cubic silicon [Fd-3m], Rh_Si at the 60° perfect dislocation, Burgers vector 1/2⟨110⟩, line along ⟨110⟩, glide plane (111), core structure: glide set, with a 5/7 ring and its core atoms paired along the line, one defect per 15.4 Å of line
functional: HSE06 on r²SCAN geometries
remark: the same calculation in r2SCAN missed its lab check
binding energy to the dislocation (positive if they attract, Fermi level at mid-gap, charge -1 at the core and +1 in the bulk): 1.33 eV
binding energy to the dislocation (positive if they attract, charge 0): 1.29 eV
binding energy to the dislocation (positive if they attract, charge -1): 1.64 eV

cubic tantalum metal [Im-3m], substitutional Cr on the Ta site at the 1/2⟨111⟩ screw dislocation, slip vector 1/2⟨111⟩, line sense along ⟨111⟩, one defect per 8.5 Å of dislocation length
functional: r²SCAN on PBEsol geometries
remark: this method missed its lab check
binding energy to the dislocation (positive if they attract): 0.03 eV

cubic indium(III) phosphide [F-43m], Sb_P substitutional defect at a 90° Shockley partial with In core, Burgers vector 1/6⟨112⟩, line along ⟨110⟩, glide plane (111), core structure: glide set, with the double-period reconstruction, one defect per 16.7 Å of line
functional: r2SCAN
remark: this method missed its lab check in Si; the core shifts or is rebuilt, so it depends on the defects' spacing; includes the potential of a charged line, which depends on the cell
binding energy to the dislocation (positive if they attract, Fermi level 64% of the way up the gap, charge +2 at the core and 0 in the bulk): 0.56 eV

hexagonal silicon carbide [P6₃mc], substitutional Mo on the Si site at the C core of the basal 90° Shockley partial dislocation, 4H polytype, Burgers vector 1/3⟨1-100⟩, line along ⟨11-20⟩, glide plane (0001), core structure: glide set, with the double-period reconstruction, one defect per 12.3 Å of line
functional: r2SCAN
remark: this method missed its lab check in Si; an electronic state is unsure
binding energy to the dislocation (positive if they attract, charge 0): 1.73 eV
binding energy to the dislocation (positive if they attract, charge +1): 1.25 eV

cubic gallium(III) arsenide [F-43m], Sn substituting for Ga at the Ga core of a 30° Shockley partial, Burgers vector 1/6⟨112⟩, line along ⟨110⟩, glide plane (111), core structure: glide set, with its core atoms paired along the line, one defect per 16.0 Å of line
functional: HSE06 on r²SCAN geometries
remark: the same calculation in r2SCAN missed its lab check in Si; includes the potential of a charged line, which depends on the cell
binding energy to the dislocation (positive if they attract, Fermi level 0.42 eV above the valence band): 0.64 eV
binding energy to the dislocation (positive if they attract, Fermi level 1.27 eV above the valence band): 0.64 eV

cubic germanium [Fd-3m], Pb replacing Ge at the 90° Lomer dislocation, Burgers vector 1/2⟨110⟩, line along ⟨110⟩, glide plane (001), core structure: 5/7 ring, one defect per 16.1 Å of line
functional: dielectric-dependent r²SCAN hybrid on r²SCAN geometries
remark: the same calculation in r2SCAN missed its lab check in Si; an electronic state is unsure; the crystal between the cell's cores is strongly sheared
binding energy to the dislocation (positive if they attract, charge 0): 1.00 eV

AlN [P63mc], Se on N's site at the threading edge (a-type) dislocation, Burgers vector 1/3⟨11-20⟩, line along [0001], glide plane (1-100), core structure: 4 ring, one defect per 10.0 Å of line
functional: dielectric-dependent r²SCAN hybrid on r²SCAN geometries
remark: the same calculation in r2SCAN missed its lab check in Si; the clean core has a lower form, which was corrected for; the core shifts or is rebuilt, so it depends on the defects' spacing
binding energy to the dislocation (positive if they attract, charge +1): 3.45 eV

cubic gallium(III) phosphide [F-43m], C_P substitutional defect at a 30° Shockley partial with Ga core, Burgers vector 1/6⟨112⟩, line along ⟨110⟩, glide plane (111), core structure: glide set, with its core atoms paired along the line, one defect per 15.4 Å of line
functional: dielectric-dependent r²SCAN hybrid on r²SCAN geometries
remark: the same calculation in r2SCAN missed its lab check in Si; only the best place tried, as it's hardly bound or is repelled; includes the potential of a charged line, which depends on the cell
binding energy to the dislocation (positive if they attract, Fermi level at mid-gap, charge +1 at the core and -1 in the bulk): -0.02 eV

hexagonal zinc(II) oxide [P6₃mc], interstitial Na atom at a perfect basal ⟨a⟩ screw dislocation, Burgers vector 1/3⟨11-20⟩, line along ⟨11-20⟩, core structure: shuffle set, in the middle of a six-membered ring, one defect per 12.9 Å of line
functional: r2SCAN
remark: this method missed its lab check in Si
binding energy to the dislocation (positive if they attract, Fermi level 0.01 eV above the valence band): 0.31 eV
binding energy to the dislocation (positive if they attract, Fermi level 1.19 eV above the valence band): 0.31 eV

hexagonal gallium(III) nitride [P6₃mc], Ti_Ga at the perfect basal screw dislocation, Burgers vector 1/3⟨11-20⟩, line along ⟨11-20⟩, core structure: shuffle set, in the middle of a six-membered ring, one defect per 12.7 Å of line
functional: HSE06 on r²SCAN geometries
remark: the same calculation in r2SCAN missed its lab check in Si
binding energy to the dislocation (positive if they attract, Fermi level 0.16 eV above the valence band): 0.56 eV
binding energy to the dislocation (positive if they attract, Fermi level 2.98 eV above the valence band): 1.06 eV

cubic niobium metal [Im-3m], manganese replacing niobium at the 71-degree mixed (1/2)⟨111⟩ dislocation, b = 1/2⟨111⟩, line direction ⟨111⟩, slip plane (110), defect spacing of 8.5 Å along the line
functional: RPBE on PBEsol geometries
remark: the same calculation in r2SCAN missed its lab check in other metals
binding energy to the dislocation (positive if they attract): 0.63 eV

cubic gallium antimonide [F-43m], interstitial zinc at the 30° Shockley partial with an antimony core, Burgers vector 1/6⟨112⟩, line along ⟨110⟩, glide plane (111), core structure: glide set, with its core atoms paired along the line, one defect per 17.3 Å of line
functional: HSE06 on r²SCAN geometries
remark: the same calculation in r2SCAN missed its lab check in Si; an electronic state is unsure
binding energy to the dislocation (positive if they attract, charge 0): 1.05 eV

cubic zinc telluride [F-43m], Na_Zn substitutional defect at a 30° Shockley partial with Te core, b = 1/6⟨112⟩, ξ ∥ ⟨110⟩, slip plane (111), lowest-energy core configuration found, one defect every 17.3 Å along the line
functional: HSE06 on r²SCAN geometries
remark: the same calculation in r2SCAN missed its lab check in Si; the core shifts or is rebuilt, so it depends on the defects' spacing; includes the potential of a charged line, which depends on the cell
binding energy to the dislocation (positive if they attract, Fermi level at mid-gap, charge +1 at the core and -1 in the bulk): 0.34 eV
binding energy to the dislocation (positive if they attract, charge -1): 0.23 eV

cubic tungsten [Im-3m], manganese replacing tungsten at the 71-degree mixed (1/2)⟨111⟩ dislocation, b = 1/2⟨111⟩, line direction ⟨111⟩, slip plane (110), defect spacing of 8.2 Å along the line
functional: RPBE on PBEsol geometries
remark: the same calculation in r2SCAN missed its lab check
binding energy to the dislocation (positive if they attract): 1.06 eV

cubic boron arsenide [F-43m], N substituting for As at the As core of a 30° Shockley partial, Burgers vector 1/6⟨112⟩, line along ⟨110⟩, glide plane (111), core structure: glide set, with its core atoms paired along the line, one defect per 13.5 Å of line
functional: r2SCAN
remark: this method missed its lab check in Si; includes the potential of a charged line, which depends on the cell
binding energy to the dislocation (positive if they attract, Fermi level 0.11 eV above the valence band): 1.04 eV
binding energy to the dislocation (positive if they attract, Fermi level 0.7 eV above the valence band): 2.22 eV